First-principles data

α-cristobalite SiO₂(101) surface with 4.9 single silanol groups/nm², reaction O-H* + O-SiH2(NEt2)* → (O)2SiH2* + HNEt2 (later ligand exchange; following O-H* + SiH2(NEt2)2 → O-SiH2(NEt2)* + HNEt2; the grafted Si is bonded to one O of the surface), computational cell spanning 1.63 nm^2 | r²SCAN+rVV10 (remark: this method missed its lab check on barriers) | activation barrier 0.63 eV | reverse barrier (from an intermediate) 0.92 eV
chlorine-passivated Si(100)-2×1 surface with one chlorine atom on each dimer atom, etch step (*Si)2(*SiCl)Si• + PF5(g) → (*Si)2(*SiCl)SiF + PF4(g) (the dangling bond taking F from PF5), lateral cell size: 1.18 nm² | rev-vdW-DF2//r²SCAN+rVV10 (remark: r2SCAN+rVV10 missed its lab check on barriers; semilocal DFT tends to lower or remove radicals' barriers) | activation barrier (from the adsorbed state) 0.62 eV | transition-state energy (relative to the separated reactants) 0.41 eV | reverse barrier (from the adsorbed products) 0.96 eV | overall barrier (largest rise from any state to a later one, desorption included) 0.62 eV
otherwise hydrogen-covered germanium (110) surface, reaction I* + H* → HI(g) (recombinative desorption) at two top atoms that face each other across a trough (Ge-I and Ge-H), 1.36 nm² simulation cell | r²SCAN+rVV10 (remark: this method missed its lab check on barriers; no saddle was found) | activation barrier 2.66 eV
β-Si₃N₄(0001) (NH₂: 6.0/nm², NH: 6.0/nm²), reaction N-Ti(NH2)2(NMe2)* + NH3 → N-Ti(NH2)3* + HNMe2 (co-reactant's ligand exchange; following N-H* + Ti(NMe2)4 → N-Ti(NMe2)3* + HNMe2 and then N-Ti(NMe2)3* + NH3 → N-Ti(NH2)(NMe2)2* + HNMe2 and then N-Ti(NH2)(NMe2)2* + NH3 → N-Ti(NH2)2(NMe2)* + HNMe2; the grafted Ti is bonded to one NH of the surface), computational cell spanning 1.50 nm^2 | HSE06-D3(BJ)//r²SCAN+rVV10 with a CCSD(T) cluster correction (remark: r2SCAN+rVV10 missed its lab check on barriers) | activation barrier (from the adsorbed state) 1.10 eV | transition-state energy (relative to the separated reactants) 0.55 eV | reverse barrier (from the adsorbed products) 0.47 eV | overall barrier (largest rise from any state to a later one, desorption included) 1.10 eV